* bare amorphous HfO2 surface, reaction [C6H5N]H* + Ru(EtCp)2 → [C6H5N]Ru(EtCp)* + EtCpH (Ru(EtCp)2 = bis(ethylcyclopentadienyl)ruthenium) at a full inhibitor layer of aniline (bound by aniline → C6H6N* + H*; 1.7 per nm²), 1.19 nm² cell, gas at 10 Pa: transition-state theory on ωB97M-V//r2SCAN+rVV10 (remark: not checked against measurements; crowded by its periodic images; one patch of a glass that a learned potential made; with estimated vibrations) Arrhenius activation energy of the reaction from the adsorbed state at 250 °C 3.85 eV, log10[k(250 °C)/s⁻¹] for the adsorbed precursor state reacting -23.2